DFT results

| formula | space group | method | remark | result | measured |
|---|---|---|---|---|---|
| Lu on a Si (001) substrate | - | r²SCAN | - | interfacial energy -2.14 J m-2 | - |
| Fm-3m LaS(100) on Fm-3m ThP(100) | - | r²SCAN+rVV10 | - | work of separation per unit area 2.03 J m-2; shortest interfacial contact distance 2.92 Å; ΔΦ (LaS relative to ThP) -0.850 eV | - |
| hexagonal GaS (0001)/cubic BP (110) junction | - | r²SCAN+rVV10 | - | work of separation per unit area 0.263 J m-2; shortest interfacial contact distance 3.57 Å; interface dipole -0.0904 eV | - |
| cubic AlSb (110)/cubic SrO (100) junction | - | r²SCAN+rVV10 | - | work of separation per unit area 0.751 J m-2; shortest interfacial contact distance 1.80 Å; interface dipole 3.11 eV | - |
| tetragonal TiAlN2 (001) [rock salt (100)]/rhombohedral ZnTiO3 (10-14) junction | - | r²SCAN+rVV10 | - | shortest interfacial contact distance 1.79 Å; interface dipole -1.63 eV | - |
| hexagonal Zn (0001)/rhombohedral KSmS2 (10-14) junction | - | r²SCAN+rVV10 | - | shortest interfacial contact distance 2.44 Å; interface dipole 1.11 eV | - |
| Pt on a CdSe (000-1) substrate | - | r²SCAN with HSE06 band edges | this method failed a lab check: a barrier's change between two contacts on one III–V crystal; this method failed a lab check: a barrier's change between two nitrides or other such compounds on Si or Ge | n-type Schottky barrier height 0.0536 eV; p-type Schottky barrier height 1.36 eV | Pt on CdSe: Schottky barrier for electrons 0.37 eV (300 K, vacuum cleaved, photoresponse) |
| WO3 (010) with a Pd (001) overlayer | - | r²SCAN+rVV10 with HSE06 band edges | - | n-type Schottky barrier height 0.110 eV | - |
| cubic RbMnF3 (110)/cubic AlAs (110) junction | - | r²SCAN+rVV10 with HSE06 band edges | - | valence-band edge of RbMnF3 above that of AlAs -2.72 eV; conduction-band edge of RbMnF3 above that of AlAs 0.784 eV | - |
| orthorhombic ScAlN2 (100) [wurtzite (11-20)]/tetragonal HgCdTe2 (100) [zincblende (110)] junction | - | r²SCAN+rVV10 with HSE06 band edges | - | valence-band edge of ScAlN2 above that of HgCdTe2 -0.653 eV; conduction-band edge of ScAlN2 above that of HgCdTe2 3.12 eV | - |
| Pnnm Pd2B(010) on Fm-3m BaO(100) | - | r²SCAN+rVV10 | - | shortest interfacial contact distance 2.03 Å; interface dipole 2.53 eV | - |
| interface of InAs0.5Sb0.5 with In0.75Ga0.25Sb on a (001) In0.75Al0.25Sb substrate | - | HSE06 + spin-orbit coupling | a layer has next to no gap | conduction-band edge of In0.75Ga0.25Sb above that of InAs0.5Sb0.5 0.315 eV; valence-band edge of InAs0.5Sb0.5 above that of In0.75Ga0.25Sb -0.153 eV; calculated Eg(InAs0.5Sb0.5) -0.106 eV; calculated Eg(In0.75Ga0.25Sb) 0.0557 eV | - |
| hexagonal CdSe (10-10)/tetragonal Ba2SnO4 (001) junction | - | r²SCAN+rVV10 with HSE06 band edges | - | valence-band edge of CdSe above that of Ba2SnO4 1.24 eV; conduction-band edge of CdSe above that of Ba2SnO4 -1.73 eV | - |
| CdBeS2 | Pna21 | r²SCAN | - | volume per atom 19.1 Å³/atom | - |
| Cu2O (111) with an Ir (111) overlayer | - | r²SCAN+rVV10 with HSE06 band edges | - | n-type Schottky barrier height 1.19 eV | - |
| Ti-ended PbTiO3 (100) with an Ag (111) overlayer | - | r²SCAN+rVV10 | - | equilibrium interface separation deq 2.45 Å | - |